{"compound": "LiCdGaTe3", "space_group": "Cm, no. 8", "method": "MACE-MPA-0 (machine-learned potential)", "heat of formation [eV per atom]": -0.59}
{"compound": "In2Ga3AlP6", "space_group": "P3m1, no. 156", "method": "GFN1-xTB (tight binding)", "single-crystal elastic constant C44 [GPa]": 26.32, "Poisson's ratio (Hill)": 0.302, "HV (empirical estimate) [GPa]": 4.896, "vL (polycrystal) [km s⁻¹]": 5.425, "speed of sound (shear waves, polycrystal) [km s⁻¹]": 2.891, "θD from the mean sound velocity [K]": 336.9}
{"compound": "ZrTi2O", "space_group": "Imma", "method": "SevenNet-l3i5 (machine-learned potential)", "Poisson's ratio (Hill)": 0.339, "vL (polycrystal) [km s⁻¹]": 5.329, "speed of sound (shear waves, polycrystal) [km s⁻¹]": 2.631, "θD from the mean sound velocity [K]": 352.7}
{"compound": "CaHfSi2O7", "space_group": "C2, no. 5", "method": "SevenNet-0+D3(BJ) (machine-learned potential)", "heat of formation [eV per atom]": -3.23}
{"compound": "MgCd4O5", "space_group": "I-4, no. 82", "system": "-2.25% uniaxial strain parallel to [001]", "method": "hybrid DFT (HSE06)", "remark": "without LO-TO splitting", "top zone-centre optical mode [cm-1]": 509}
{"compound": "CuAuF4", "space_group": "C2/m, no. 12", "method": "r2SCAN+rVV10", "calculated VBM–CBM gap [eV]": 0.93}
{"compound": "Ge3Si", "space_group": "P-4m2, no. 115", "system": "+3% uniaxial strain parallel to [001]", "method": "DFT-PBEsol", "strain energy [meV/atom]": 6.245, "uniaxial normal stress (compression negative) [GPa]": 3.102}
{"compound": "Ag5Al", "space_group": "P4/mmm", "system": "+1.5% uniaxial strain along [100]", "method": "hybrid DFT (HSE06)", "remark": "without LO-TO splitting", "top zone-centre optical mode [cm-1]": 226}
{"compound": "Zn4Se2STe", "space_group": "Cm, no. 8", "method": "PET-MAD-S 1.6 (machine-learned potential)", "speed of sound (shear waves, polycrystal) [km s⁻¹]": 2.340, "θD from the mean sound velocity [K]": 272.1}
{"compound": "LiAlS2", "space_group": "R-3m, no. 166", "system": "same cell size and shape as LiRhS2", "method": "TPSSh", "calculated smallest direct gap [eV]": 3.844}
{"compound": "Hf2GeN", "space_group": "P63/mmc, no. 194", "system": "+2.4% (0001) biaxial strain", "method": "SevenNet-l3i5 (machine-learned potential)", "V/N [A^3/atom]": 15.5}
{"compound": "LiAlS2O8", "space_group": "C2/m, no. 12", "method": "DFT-PBEsol", "V/N [A^3/atom]": 11.1}
{"compound": "beta-Sn", "space_group": "I41/amd, no. 141", "system": "+1% (110) biaxial strain", "method": "PET-OMAD-S (machine-learned potential)", "remark": "without LO-TO splitting", "top zone-centre optical mode [cm-1]": 129, "measured": "unstrained Sn (β-Sn, I41/amd): highest zone-centre phonon = 132.5 cm⁻¹ (Γ5 mode, neutron scattering)"}
{"compound": "BaCaCdSb2", "space_group": "Cmc21, no. 36", "method": "DFT-PBEsol", "V/N [A^3/atom]": 32.0}
{"compound": "AgBS2", "space_group": "I-42d, no. 122", "system": "-1% (001) biaxial strain", "method": "LAK", "calculated smallest direct gap [eV]": 2.793}
{"compound": "PbSb2O6", "space_group": "C2/m, no. 12", "system": "same cell size and shape as PbV2O6", "method": "DFT-PBEsol", "lowest optical phonon frequency at Γ (imaginary shown as negative) [cm-1]": 54.70}